Calculated properties

- Fe6GeSi (P4/mmm), Va_{Fe} (q = 0) (next to 8 Fe, 2 Ge and 2 Si), 32-site supercell: DFT-r2SCAN density of states within about 0.4 eV of the Fermi level 0.513 states/eV per atom, spin polarisation near the Fermi level -16.03 %, net spin moment of the cell 59.06 μB, largest spin moment on one atom 2.770 μB
- C15 ZrMo2: LAK density of states within about 0.4 eV of the Fermi level 0.547 states/eV per atom
- purple plague (AuAl2), Mo_{Au}, 6.25% Mo doping: DFT-HSE06 density of states within about 0.4 eV of the Fermi level 0.297 states/eV per atom
- Ru3Sn2S2 (R-3m), Sn_{Ru} (q = 0), 28-site supercell: HISS density of states within about 0.4 eV of the Fermi level 0.351 states/eV per atom
- Nb2B3 (Cmcm), Ni_{Nb} (12-fold site), 25% Ni doping: DFT-PBEsol density of states within about 0.4 eV of the Fermi level 0.377 states/eV per atom
- MgRuIrGe (F-43m), Li_{Mg}, 1 of 8 replaced: TM density of states within about 0.4 eV of the Fermi level 0.505 states/eV per atom
- Sc3ZnAl3Ge2 (P31m): HSE12s density of states within about 0.4 eV of the Fermi level 0.363 states/eV per atom
- TiTa5Al2C4 (P3m1), Ga_{Al} (next to 6 Al and 6 Ta), 1 of 8 replaced: DFT-HSE06 density of states within about 0.4 eV of the Fermi level 0.214 states/eV per atom
- Hf3Rh2Al3 (P-62m): DFT-r2SCAN density of states within about 0.4 eV of the Fermi level 0.458 states/eV per atom
- TaW4Mo (P-3m1): DFT-HSE06 density of states within about 0.4 eV of the Fermi level 0.328 states/eV per atom
- LuPd2Si (Pnma): DFT-r2SCAN density of states within about 0.4 eV of the Fermi level 0.357 states/eV per atom
- Ba6RhSb2 (P31m): DFT-PBEsol density of states within about 0.4 eV of the Fermi level 0.848 states/eV per atom
- Ta8VCr3Fe4 (P4/mmm): TM (remark: doubtful) density of states within about 0.4 eV of the Fermi level 0.687 states/eV per atom, spin polarisation near the Fermi level -28.59 %, largest spin moment on one atom 0.901 μB
- Zr5AgSn3 (P63/mcm): DFT-r2SCAN density of states within about 0.4 eV of the Fermi level 0.679 states/eV per atom
- La6RhCo (R-3), Ru_{Rh}, 1 of 4 replaced: BLYP density of states within about 0.4 eV of the Fermi level 1.239 states/eV per atom
- PdPtSn (P31m), Va_{Sn} (q = 0) (next to 3 Pd and 6 Pt), 27-site supercell: DFT-PBEsol density of states within about 0.4 eV of the Fermi level 0.459 states/eV per atom
- Ti4Al3 (P63/m): SG4 density of states within about 0.4 eV of the Fermi level 0.770 states/eV per atom
- L11 PtCu (R-3m), Ti substituting for Pt, 1 in 16: DFT-PBEsol density of states within about 0.4 eV of the Fermi level 0.539 states/eV per atom
- Y6Cu2ZnAg3 (I4mm): r2SCAN+D3(BJ) density of states within about 0.4 eV of the Fermi level 0.681 states/eV per atom
- Hf4ZnN2S (P-6m2), Se_{N}, 1 of 8 replaced: DFT-r2SCAN density of states within about 0.4 eV of the Fermi level 0.333 states/eV per atom
- Hf2Ge (I4/mcm), K substituting for Hf, 1 in 16: OFR2 density of states within about 0.4 eV of the Fermi level 0.645 states/eV per atom
- Mg3Y3PdGa2 (P31m), Mg_{Ga} (q = 0), 27-site supercell: DFT-r2SCAN density of states within about 0.4 eV of the Fermi level 0.686 states/eV per atom
- NbCrN (P4/nmm): r2SCAN+rVV10 density of states within about 0.4 eV of the Fermi level 0.364 states/eV per atom
- HfTaSe3Te (P3m1), Va_{Se} (q = 0) (site 1 of 3), 24-site supercell: r2SCAN+D3(BJ) density of states within about 0.4 eV of the Fermi level 0.493 states/eV per atom
- YbCu4Cd (F-43m), Yb_{Cd} (q = 0), 24-site supercell: HSE12 (remark: doubtful) density of states within about 0.4 eV of the Fermi level 0.316 states/eV per atom
- WRu4Al3 (I4/mmm), neutral Al-on-W antisite, 32-atom cell: DFT-PBEsol density of states within about 0.4 eV of the Fermi level 0.489 states/eV per atom
- Ir3Ni5Si8 (Cm), Va_{Ir} (q = 0) (6-fold site), 32-site supercell: DFT (LDA) density of states within about 0.4 eV of the Fermi level 0.255 states/eV per atom
- ZrPdSb (Pnma), Pd_{Zr} (q = 0), 24-site supercell: r2SCAN+SOC density of states within about 0.4 eV of the Fermi level 0.437 states/eV per atom
- Nb4N5 (I4/m), P_{N} (4-fold site), 20% P doping: DFT-HSE06 density of states within about 0.4 eV of the Fermi level 0.348 states/eV per atom
- CaLa2CoBi (P4/mmm): DFT-HSE06 density of states within about 0.4 eV of the Fermi level 0.455 states/eV per atom
- Chevrel-phase SrMo6Se8, P_{Se} (3-fold site), 1 of 16 replaced: DFT-HSE06 density of states within about 0.4 eV of the Fermi level 0.279 states/eV per atom
- Ti4Nb3C3N4 (I4mm), P_{N} (next to 1 Nb and 5 Ti), 25% P doping: LAK (remark: doubtful: the average over energy may be far from the value at the Fermi level itself, and can even change the other way) density of states within about 0.4 eV of the Fermi level 0.394 states/eV per atom